{"formula": "the reaction MoO2Br2* + SiH3* → MoO2Br* + SiH3Br* on Si-terminated tetragonal MoSi2(112)", "xc": "RPBE//rev-vdW-DF2", "remark": "this method puts whole depositions too far uphill; the surface itself rearranges", "ΔE_r (each adsorbed species calculated separately) [eV]": -0.10}
{"formula": "borosilicate glass with four B for every 15 Si, containing one interstitial Al atom", "case": "charge +2, Fermi level at mid-gap, mean over cells' lowest sites", "xc": "DFT-r2SCAN", "remark": "not checked against measurements; the glass is a bond-switching model", "solution energy relative to bulk Al [eV]": 3.27, "solution energy referenced to the isolated Al atom [eV]": -0.32}
{"formula": "boron at the Σ13 (510)[001] symmetric tilt boundary of body-centered cubic Mo", "case": "one solute atom per 0.76 nm²", "xc": "RPBE", "remark": "the same calculation in r2SCAN missed its lab check", "E_seg at the most stable segregation site, relative to an interstitial site in bulk Mo (negative if bound) [eV]": -3.63}
{"formula": "O-deficient site (V_O) with added N close to the a-SiO2/a-InGaZnO4 interface", "case": "1.2 Å into the amorphous InGaZnO4 from interface 2", "xc": "DFT-r2SCAN", "remark": "one site in one model; includes a wider rearrangement of the stack; a lower structure may be missing; not checked against measurements", "E_bind of N (isolated-atom reference, positive = stable against loss of the atom), E_F at the amorphous InGaZnO4 VBM [eV]": 1.23, "N binding energy with E_F at midgap of a-InGaZnO4 (free-atom reference, positive = bound) [eV]": 3.01}
{"formula": "the gas-phase addition VOCl3 + SiH4 → VH(SiH3O)Cl3", "xc": "ωB97X-D3(BJ)", "Hirshfeld atomic charge on vanadium in reactant 1 [e]": 0.45, "Si–H interatomic distance for the bond undergoing reaction in the second reactant [Å]": 1.48, "second-reactant Mayer bond order for the Si–H bond that undergoes reaction": 0.96, "silicon partial charge in reactant 2 (Hirshfeld scheme) [e]": 0.29}
{"formula": "surface step Ir(CH3C(O)CC(CH3)O)(C2H4)2* → Ir(C2H4)2* + CH3C(O)CC(CH3)O* on the Ir(111) surface", "xc": "RPBE//rev-vdW-DF2", "remark": "no saddle, as the path falls straight to the products; the top lies below the separated reactants or products", "E_max(proposed path) − E(adsorbed reactant) [eV]": -0.08}
{"formula": "formation of [Ru(NH3)2(H2O)4]³⁺ from [Ru(NH3)(H2O)5]³⁺ and NH3 in water with loss of H2O", "xc": "ωB97M-V/SMD//B3LYP-D4 with 12 explicit outer waters", "remark": "this method missed its lab check; the method's mean absolute error on like measurements is 1.8 log units", "log stability constant (log₁₀ K) at 25 °C": 7.6, "standard-state reaction Gibbs free energy (25 °C) [kJ/mol]": -43.7}
{"formula": "a 3-atom Cu cluster on α-cristobalite SiO2(101) with 4.9 single silanols per nm²", "case": "unreacted with the surface", "xc": "rev-vdW-DF2", "remark": "the same calculation in r2SCAN+rVV10 missed its lab check; may include a change of the surface itself", "energy of the heaped or upright form less the flat-lying form [eV]": 0.16}